r²SCAN run on TlAg₂Zn₂(AsO₄)₃ (221̄) surface (C2/c) finished: surface energy = 0.64 J/m2
r2SCAN+rVV10 run on Cu(N₂)(AsF₆) (P2₁2₁2₁), no spin finished: theoretical band gap = 2.86 eV